Calculated properties

Compound & System & Functional & Remark & k_ion (Maxwellian electrons, k_BT = 2 eV) [m³/s] & k_ion (Maxwellian electrons, k_BT = 3 eV) [m³/s] & k_ion (Maxwellian electrons, k_BT = 5 eV) [m³/s] & k_ion (Maxwellian electrons, k_BT = 10 eV) [m³/s] \\
\hline
gaseous VO(OH)3 & name: trihydroxooxovanadium & binary-encounter-Bethe (BEB) theory on G0W0 levels//ωB97X-D3(BJ) & not checked against measurements & 1.1e-16 & 1.3e-15 & 1e-14 & 6.2e-14 \\